| Crystal | Symmetry | Theory | Remark | Formation energy [eV/atom] |
|---|---|---|---|---|
| rhombohedral Al4NPSb2 | R3m, #160 | r2SCAN meta-GGA | doubtful: it includes the strain energy of another functional's geometry | -0.24 |
| EuGaBi4 | Pnma | PBE+U | - | -0.25 |
| tetragonal GaSbP2 | P-4m2, #115 | PET-OMat-S (machine-learned potential) | - | 0.12 |
| monoclinic SnPtS4 | P2/m, #10 | PET-OMat-S (machine-learned potential) | doubtful: it includes the strain energy of another functional's geometry | -0.38 |